Simulation summary

Ba2CuTeO6 [P-1], temperature: 300 by Boltzmann equation in PET-OMat, on a structure that the potential relaxed and DFT didn't -> share of the lattice thermal conductivity that is tunnelling between modes at 300 K by the Boltzmann equation in a learned potential 34.19 %, share of the heat-carrying phonons' scattering that is by four-phonon collisions at 300 K by the Boltzmann equation in a learned potential 20.0 %, free path beyond which half of the heat is carried at 300 K by the Boltzmann equation in a learned potential 6.1 nm, lattice thermal conductivity along a at 300 K by the Boltzmann equation in a learned potential 0.87 W/(m K), lattice thermal conductivity along b at 300 K by the Boltzmann equation in a learned potential 0.96 W/(m K), lattice thermal conductivity along c at 300 K by the Boltzmann equation in a learned potential 1.04 W/(m K)
PtSnSe [Pca21], (010) surface by DFT (r2SCAN) -> ionization energy 5.5 eV